GGA-PBEsol gives Cu₂In₃Sn (#38) (pressurized to 3 GPa) a density of states within about 0.2 eV of the Fermi level of 0.364 states/eV per atom.
SevenNet-0 (machine-learned potential) predicts that Pd₂BiSb (#187) has an energy of formation of -0.38 eV per atom.
r²SCAN gives Cd₃NiCr₈O₁₆ (#8) a largest spin moment on one atom of 2.880 μB.
GGA-PBE predicts that ordered Ge₀.₂₅Si₀.₇₅ (#160) ((0001) in-plane biaxial strain of +2%, no out-of-plane cell relaxation) has a lowest optical phonon at the zone centre (negative if imaginary) of 96.46 cm⁻¹.